First-principles data

## Ag at the Σ5 (210)[001] symmetric tilt grain boundary in fcc Rh, substituting for Rh 1.8 Å from the boundary plane, one solute atom per 0.81 nm²
DFT (r2SCAN) results
remark: this method missed its lab check
solute segregation energy, referenced to a substitutional site in bulk Rh (negative values favour segregation): -0.47 eV